## α-iron tetraphosphide
r2SCAN meta-GGA results
LTC in the direction of easiest heat flow at 300 K from the phonon Boltzmann equation at the r2SCAN level: 37.97 W/mK

## Dy2HfS5 (dysprosium hafnium sulfide) (#62)
r2SCAN meta-GGA results
LTC in the direction of easiest heat flow at 300 K from the phonon Boltzmann equation at the r2SCAN level: 3.55 W/mK

## LiMg2InTe4 (I-42m)
r2SCAN+rVV10 results
LTC in the direction of easiest heat flow at 300 K from the phonon Boltzmann equation at the r2SCAN level: 6.63 W/mK

## Ba3InAs3 (barium indium arsenide) (#62)
r2SCAN+rVV10 results
LTC in the direction of easiest heat flow at 300 K from the phonon Boltzmann equation at the r2SCAN level: 2.06 W/mK
gain in phonon thermal conductivity at 300 K on removing isotope scattering (r2SCAN with a dispersion correction): 0.22 %

## Be4Te3Se (#121), temperature: 300
r2SCAN meta-GGA results
LTC in the direction of easiest heat flow at 300 K from the phonon Boltzmann equation at the r2SCAN level: 40.05 W/mK
average LTC at 300 K excluding isotope scattering, from r2SCAN Boltzmann transport calculations: 57.75 W/mK
r2SCAN BTE 4ph share of heat-carrying phonon scattering at T = 300 K: 6.1 %
mean free path above which phonons carry half of the heat at 300 K (Boltzmann transport, r²SCAN): 156.9 nm
a-axis lattice thermal conductivity at 300 K (r2SCAN, phonon BTE): 40.05 W/mK
b-axis lattice thermal conductivity at 300 K from the Boltzmann transport equation with r2SCAN: 40.05 W/mK

## BaSrY4O8 (barium strontium yttrium oxide) (#26)
r2SCAN meta-GGA results
LTC in the direction of easiest heat flow at 300 K from the phonon Boltzmann equation at the r2SCAN level: 6.50 W/mK

## GaAlSb2 (gallium aluminum antimonide) (#122)
r2SCAN+rVV10 results
LTC in the direction of easiest heat flow at 300 K from the phonon Boltzmann equation at the r2SCAN level: 42.77 W/mK

## Ca3Al2P4 (calcium aluminum phosphide) (#15)
r2SCAN+rVV10 results
LTC in the direction of easiest heat flow at 300 K from the phonon Boltzmann equation at the r2SCAN level: 3.58 W/mK

## high-temperature clinoenstatite (magnesium metasilicate) (#15)
r2SCAN meta-GGA results
LTC in the direction of easiest heat flow at 300 K from the phonon Boltzmann equation at the r2SCAN level: 12.10 W/mK

## alpha-Ga4GeO8
r2SCAN meta-GGA results
LTC in the direction of easiest heat flow at 300 K from the phonon Boltzmann equation at the r2SCAN level: 22.59 W/mK

## In5GeSb3Te (#1)
r2SCAN+rVV10 results
LTC in the direction of easiest heat flow at 300 K from the phonon Boltzmann equation at the r2SCAN level: 5.99 W/mK

## Li2B2S5 (#63)
r2SCAN meta-GGA results
LTC in the direction of easiest heat flow at 300 K from the phonon Boltzmann equation at the r2SCAN level: 2.57 W/mK

## Ba3CeTe7 (barium cerium telluride) (#44)
r2SCAN+rVV10 results
LTC in the direction of easiest heat flow at 300 K from the phonon Boltzmann equation at the r2SCAN level: 0.74 W/mK

## Na5BiO5 (C2/m)
r2SCAN meta-GGA results
LTC in the direction of easiest heat flow at 300 K from the phonon Boltzmann equation at the r2SCAN level: 6.86 W/mK

## MgZnS2 (Pna21), temperature: 300
r2SCAN+rVV10 results
LTC in the direction of easiest heat flow at 300 K from the phonon Boltzmann equation at the r2SCAN level: 13.21 W/mK
average LTC at 300 K excluding isotope scattering, from r2SCAN Boltzmann transport calculations: 12.91 W/mK
r2SCAN BTE 4ph share of heat-carrying phonon scattering at T = 300 K: 9.2 %
mean free path above which phonons carry half of the heat at 300 K (Boltzmann transport, r²SCAN): 181.1 nm
a-axis lattice thermal conductivity at 300 K (r2SCAN, phonon BTE): 11.97 W/mK
b-axis lattice thermal conductivity at 300 K from the Boltzmann transport equation with r2SCAN: 12.35 W/mK

## GdSbTe3 (Pnma), temperature: 300
r2SCAN+rVV10 results
remark: without scattering by spins
LTC in the direction of easiest heat flow at 300 K from the phonon Boltzmann equation at the r2SCAN level: 1.75 W/mK
average LTC at 300 K excluding isotope scattering, from r2SCAN Boltzmann transport calculations: 1.14 W/mK
a-axis lattice thermal conductivity at 300 K (r2SCAN, phonon BTE): 0.68 W/mK
b-axis lattice thermal conductivity at 300 K from the Boltzmann transport equation with r2SCAN: 1.75 W/mK
c-axis lattice thermal conductivity at 300 K from the Boltzmann transport equation with r2SCAN: 0.96 W/mK

## Sr2ZnS3 (strontium zinc sulfide) (#62)
r2SCAN+rVV10 results
LTC in the direction of easiest heat flow at 300 K from the phonon Boltzmann equation at the r2SCAN level: 3.58 W/mK

## CaMg2As2 (calcium magnesium arsenide) (#164)
r2SCAN+rVV10 results
LTC in the direction of easiest heat flow at 300 K from the phonon Boltzmann equation at the r2SCAN level: 7.74 W/mK

## TlZn3GaO6 (thallium zinc gallium oxide) (#160)
r2SCAN meta-GGA results
LTC in the direction of easiest heat flow at 300 K from the phonon Boltzmann equation at the r2SCAN level: 19.71 W/mK

## half-Heusler MgLiSb (#216)
r2SCAN meta-GGA results
LTC in the direction of easiest heat flow at 300 K from the phonon Boltzmann equation at the r2SCAN level: 10.70 W/mK

## AuInS2 (gold indium sulfide) (#194)
r2SCAN meta-GGA results
LTC in the direction of easiest heat flow at 300 K from the phonon Boltzmann equation at the r2SCAN level: 13.09 W/mK

## chalcopyrite cadmium silicon arsenide
r2SCAN meta-GGA results
LTC in the direction of easiest heat flow at 300 K from the phonon Boltzmann equation at the r2SCAN level: 7.86 W/mK

## wurtzite magnesium telluride (#186), temperature: 300
r2SCAN meta-GGA results
LTC in the direction of easiest heat flow at 300 K from the phonon Boltzmann equation at the r2SCAN level: 18.45 W/mK
average LTC at 300 K excluding isotope scattering, from r2SCAN Boltzmann transport calculations: 17.09 W/mK
r2SCAN BTE 4ph share of heat-carrying phonon scattering at T = 300 K: 20.9 %
mean free path above which phonons carry half of the heat at 300 K (Boltzmann transport, r²SCAN): 112.0 nm
a-axis lattice thermal conductivity at 300 K (r2SCAN, phonon BTE): 15.09 W/mK
b-axis lattice thermal conductivity at 300 K from the Boltzmann transport equation with r2SCAN: 15.09 W/mK

## InAsO3 (#62), temperature: 300
r2SCAN meta-GGA results
LTC in the direction of easiest heat flow at 300 K from the phonon Boltzmann equation at the r2SCAN level: 8.58 W/mK
average LTC at 300 K excluding isotope scattering, from r2SCAN Boltzmann transport calculations: 8.18 W/mK
r2SCAN BTE 4ph share of heat-carrying phonon scattering at T = 300 K: 3.6 %
mean free path above which phonons carry half of the heat at 300 K (Boltzmann transport, r²SCAN): 41.0 nm
a-axis lattice thermal conductivity at 300 K (r2SCAN, phonon BTE): 7.48 W/mK
b-axis lattice thermal conductivity at 300 K from the Boltzmann transport equation with r2SCAN: 8.36 W/mK